First-principles data

Compound  Space group  Case  Functional  Remark  Result
CdI2-type titanium ditelluride  -  2D form, 3L  r2SCAN+D3(BJ)  -  mean nearest-neighbour distance 2.764 Å; z_max − z_min of the atomic positions 16.75 Å; average spacing between neighboring layers 6.656 Å
tetragonal Ti4Fe3Pd  P4/mmm  neutral Fe-site vacancy (site 1 of 3), 32-atom host supercell  r2SCAN meta-GGA  doubtful  average displacement of first-nearest-neighbor atoms away from the defect site -0.041 Å; maximum host-atom displacement 0.041 Å